bare a-InGaZnO$_{4}$, surface Zn atom (bonded to 3 O, and to O of the adsorbate; 1.8 Å below the adsorbate-free surface's top heavy atom) beside intact adsorbed Mo(CO)6, coverage 0.86 per nm² / HSE06 ΔSCF on r2SCAN+rVV10 geometries (remark: its lab check passed, but had no case like this; one small patch, and a learned potential made the glass; its calibration, in a metal, may not carry over) / Zn 2p3/2 binding energy (referenced to the vacuum level of the adsorbate-free surface, calibrated to one measured line): 1027.93 eV